{"compound": "non-crystalline SiO2 with 4.1 surface OH groups per square nanometer", "system": "reaction O-H* + Ru(EtCp)(NC4H4) → O-Ru(EtCp)* + pyrrole (Ru(EtCp)(NC4H4) = (ethylcyclopentadienyl)(pyrrolyl)ruthenium) at a full inhibitor layer of (dimethylamino)trimethylsilane (bound by SiMe3(NMe2) + H* → SiC3H9* + C2H7N; 2.8 per nm²), less one molecule per cell,, A = 1.45 nm² per cell", "method": "ωB97M-V//r²SCAN+rVV10", "remark": "not checked against measurements; one patch of a glass that a learned potential made; the slab has a lower form", "final-state energy with products adsorbed, relative to reactants at infinite separation [eV]": -0.25, "reaction energy including product desorption, relative to the separated reactants [eV]": 1.02}
{"compound": "molybdenum (110) surface with an ordered (2×1) oxygen adlayer in three-fold hollows at half-monolayer coverage", "system": "reaction [C4H9S]* + MoCl5 → Cl* + [C4H9S]MoCl4 at a full inhibitor layer of butanethiol (bound by BuSH → C4H9S* + ½ H2; 5.0 per nm²), A = 1.82 nm² per cell", "method": "optB88-vdW//r²SCAN+rVV10", "remark": "not checked against measurements", "final-state energy with products adsorbed, relative to reactants at infinite separation [eV]": -1.61}
{"compound": "amorphous HfO2 with 6.7 OH per nm²", "system": "reaction [C6H6O3P]* + HfCl4 → Cl* + [C6H6O3P]HfCl3* at a full inhibitor layer of phenylphosphonic acid (bound by PhPO3H2 + OH* → PC6H5O3* + H* + H2O; 3.3 per nm²), 1.19 nm² cell", "method": "r²SCAN+rVV10", "remark": "not checked against measurements; in the adsorbed product the ligand only bridges to the surface; one patch of a glass that a learned potential made", "final-state energy with products adsorbed, relative to reactants at infinite separation [eV]": -1.28}
{"compound": "clean TiN(100)", "system": "reaction [C4H9S]* + ZnEt2 → Et* + [C4H9S]ZnEt (ZnEt2 = diethylzinc) at a full inhibitor layer of butanethiol (bound by BuSH → C4H9S* + ½ H2; 5.6 per nm²), A = 1.78 nm² per cell", "method": "r²SCAN+rVV10", "remark": "not checked against measurements; in the adsorbed product the ligand only bridges to the surface; the reference layer relaxed to a lower form", "final-state energy with products adsorbed, relative to reactants at infinite separation [eV]": 1.10}